We ran r2SCAN+rVV10 on KLaMo2O8 (C2/m) and found that its crystallographic density Dx is 4.88 g cm⁻³ and its atomization energy per atom is 5.98 eV/atom. When Cd2Sn2SbAs3 (C2) is calculated with r2SCAN+rVV10, the crystallographic density Dx is 5.69 g cm⁻³, the E_hull (compound itself excluded from the hull) is 11 meV/atom, the atomization energy per atom is 2.83 eV/atom and the total DOS at the Fermi energy is 0.00 per eV per atom. When Ba2NiWO6 (Fm-3m) is calculated with r2SCAN+U, the crystallographic density Dx is 7.70 g cm⁻³ and the E_hull (compound itself excluded from the hull) is -31 meV/atom. We ran DFT-r2SCAN on Sc2Mn3Ir (C2/m) and found that its crystallographic density Dx is 7.59 g cm⁻³, its E_hull (compound itself excluded from the hull) is -22 meV/atom, its atomization energy per atom is 4.62 eV/atom and its total DOS at the Fermi energy is 0.74 per eV per atom. We ran r2SCAN+rVV10 on Ca2CdZn2Se5 (I-4m2) and found that its crystallographic density Dx is 4.24 g cm⁻³, its E_hull (compound itself excluded from the hull) is 189 meV/atom and its atomization energy per atom is 3.48 eV/atom. We ran r2SCAN+U on VSbO5 (C2/c) and found that its crystallographic density Dx is 4.16 g cm⁻³ and its E_hull (compound itself excluded from the hull) is -34 meV/atom. When Hg4Zn8O11(OH) (P1) (NM calculation) is calculated with DFT-r2SCAN, the crystallographic density Dx is 7.71 g cm⁻³, the atomization energy per atom is 3.11 eV/atom and the total DOS at the Fermi energy is 0.065 per eV per atom. When Li2CaSnO4 (I-42m) is calculated with DFT-r2SCAN, the crystallographic density Dx is 4.16 g cm⁻³, the E_hull (compound itself excluded from the hull) is 74 meV/atom and the atomization energy per atom is 4.76 eV/atom. We ran DFT-r2SCAN on Ca2YBiO6 (P21/c) and found that its crystallographic density Dx is 5.71 g cm⁻³, its E_hull (compound itself excluded from the hull) is -10 meV/atom and its atomization energy per atom is 5.43 eV/atom. When Mg2SeS (P-4m2) is calculated with r2SCAN+rVV10, the crystallographic density Dx is 2.74 g cm⁻³, the E_hull (compound itself excluded from the hull) is 48 meV/atom and the atomization energy per atom is 3.89 eV/atom. We ran r2SCAN+rVV10 on Ni2VTe3 (P21/m) and found that its crystallographic density Dx is 6.95 g cm⁻³, its E_hull (compound itself excluded from the hull) is 1 meV/atom, its atomization energy per atom is 4.06 eV/atom and its total DOS at the Fermi energy is 0.41 per eV per atom. We ran DFT-r2SCAN on Zr3Ni3Sb4 (I-43d) and found that its crystallographic density Dx is 8.27 g cm⁻³, its E_hull (compound itself excluded from the hull) is 17 meV/atom and its atomization energy per atom is 4.82 eV/atom.